crystal, symmetry, system, method, remark, result
Sb₃Te₄, "R3̄m, #166", at the lattice parameters of Sb₃Se₄, DFT (LDA), -, density of states within about 0.2 eV of the Fermi energy 0.388 states/eV per atom
Ni₇Pt, "P6̄m2, #187", [112̄0] axis strained uniaxially by +1.5%, MS-B86bl, -, net magnetization 0.66 μB per atom
CuO₇S₂, "P1̄, #2", -, DFT (r2SCAN), -, calculated energy band gap 1.25 eV
HfMgO₃, "P4mm, #99", -, SevenNet-0 (machine-learned potential), -, formation energy from the elements -2.89 eV atom⁻¹
Bi₃InSe₆, "R3̄m, #166", "R3̄m-ordered, unlike-pair fraction 0%", GFN1-xTB (tight binding), doubtful: the cell's symmetry or starting geometry may have kept it from a lower structure, energy relative to the ordered R3m structure 46.26 meV atom⁻¹
AgAuCs₆Se₂, "P6̄m2, #187", -, SCAN, -, formation energy from the elements -0.64 eV atom⁻¹
BaPb₂Se₄Sr, "P2/m, #10", -, DFT (LDA), -, mean atomic volume 29.7 A^3/atom
GaInSTe, "Cm, #8", "Cm-ordered, unlike-pair fraction 50%", HSE06+D3, -, D_calc 4.910 g/cm³; average nearest-neighbor distance 2.543 angstrom; unit-cell parameter a 13.78 angstrom; cell length b 7.963 angstrom; cell parameter along the c axis 9.633 angstrom; lattice angle β of the conventional cell 118.2 °
SiGe5N8, Pm, +1.8% shear strain between [001] and [010], hybrid DFT (HSE06), -, me* 0.30 m_e
Mo₅TaW₂, "P4/mmm, #123", -, TPSS, -, formation energy from the elements -0.07 eV atom⁻¹
IrNi₃Ti₄, "R3̄m, #166", "+1.6% (0001) biaxial strain, out-of-plane dimension fixed", r2SCAN+rVV10, -, calculated energy band gap 0.00 eV
Au₂GdPb, "Fm3̄m, #225", -, hybrid DFT (HSE06), -, mean atomic volume 22.8 A^3/atom